{"compound": "Mg2CdAs2", "space_group": "Ibca", "method": "r2SCAN", "net magnetic moment μ [μB/atom]": 0.00}
{"compound": "NiFeHfTi2Mo17S39", "space_group": "P1", "system": "(001) surface", "method": "r2SCAN", "ΔE_ads of undissociated H2O at the r²SCAN level [eV]": -1.14}
{"compound": "Ca3MgSnTe5", "space_group": "P3m1", "system": "H(i) defect", "method": "r2SCAN+rVV10, against HSE06's band edges", "distance of the deepest charge transition level from the closer band edge [eV]": 0.17, "acceptor CTL w.r.t. VBM [eV]": 0.17, "formation energy of H_i⁺ at the VBM [eV]": 1.02}
{"compound": "MnFeAu2", "space_group": "I4/mmm", "method": "r2SCAN", "net magnetic moment μ [μB/atom]": 0.00}
{"compound": "Ni2BeSi", "space_group": "P2_1", "method": "r2SCAN", "mean atomic volume [Å^3/atom]": 10.0}
{"compound": "NiCrO3(SeO4)", "space_group": "P2_1", "method": "r2SCAN+U", "formation enthalpy [eV atom⁻¹]": -1.18}
{"compound": "Sc5Pt26Bi10", "space_group": "I4", "method": "r2SCAN", "bulk modulus [GPa]": 66}
{"compound": "β-CsBiS2", "experimental value": "band gap 1.43 eV (β, CsSbS2 type)", "method": "HSE06", "calculated band gap [eV]": 2.34}